DFT results

We ran PBEsol on HSE06 geometries on the complex formed by a sulfur-on-oxygen substitution and a nitrogen-on-oxygen substitution in baddeleyite-type HfO2 (charge 0, spin 1/2, on the O site with 4 Hf at a mean 2.20 Å and the O site with 3 Hf at a mean 2.08 Å, about C1 symmetry, nucleus: Hf with 5 O at 2.06 to 2.25 Å, 1 N at 2.18 Å and 1 S at 2.59 Å, 2.18 Å from the atom with the most spin) (remark: this charge is never the stable one; the isotropic part lacks core polarization) and found that its isotropic component of the ¹⁷⁷Hf hyperfine tensor is -13.2 MHz and its ¹⁷⁷Hf dipolar HFC A_dip (A∥ = A_iso + 2A_dip) is 2.18 MHz.